Simulation summary

Na4Mg4Pb3 [C2/m] by r2SCAN -> mean atomic volume 27.0 Å³ per atom
CsFeO₂ [#198] by r²SCAN+U -> theoretical direct gap Eg^dir 3.78 eV
VPdGe [#62] by r2SCAN -> maximum local magnetic moment 2.10 μB, saturation magnetisation μ_0M_s 0.00 T, modulus of the electron spin polarization P(EF) 0.00 %, energy of the lowest non-ferromagnetic order relative to the ferromagnetic state -174 meV per magnetic atom
RhBF₆ [#2] by r2SCAN -> density 3.30 g/cm^3, formation energy ΔEcp relative to the most competing phases 50 meV atom⁻¹, cohesive energy 4.47 eV atom⁻¹
MgFeGa [#63] by r2SCAN -> net magnetic moment μ 0.00 μB per atom
Ba₂MgMn₂Zn₅Ge₂As₂ [#139] by r2SCAN -> bulk modulus B 54 GPa
GeV₂S₇ [#2] by r²SCAN+rVV10 -> ΔEf -0.73 eV atom⁻¹
Cd4TeSe3 [Pmm2] by r²SCAN+rVV10 -> bulk modulus B 51 GPa
ZrMnP₂S [#139] by r²SCAN+rVV10 -> mean atomic volume 17.2 Å³ per atom
Rh5As4P [Pnma] by r²SCAN+rVV10 -> mean atomic volume 15.1 Å³ per atom
PtIn₂Te₅ [#12] by r²SCAN+rVV10 -> mean atomic volume 29.2 Å³ per atom
MnHf₂TaN₅ [#2] by r2SCAN -> maximum local magnetic moment 3.77 μB, energy of the lowest non-ferromagnetic order relative to the ferromagnetic state -154 meV per magnetic atom
h-FeScO₃(213̄0) slab by r²SCAN+U -> γ_surf 1.26 J m-2
Y₂CuHfO₆ [#14] by r2SCAN -> maximum local magnetic moment 0.55 μB, saturation magnetisation μ_0M_s 0.00 T, energy of the lowest non-ferromagnetic order relative to the ferromagnetic state -106 meV per magnetic atom
BiGaO₃ [#54] by HSE06 -> theoretical band gap 3.11 eV
FePt₂ [#139] by r2SCAN -> density 17.18 g/cm^3, formation energy ΔEcp relative to the most competing phases 5 meV atom⁻¹, cohesive energy 5.65 eV atom⁻¹, total density of states (TDOS) at EF 0.57 per eV per atom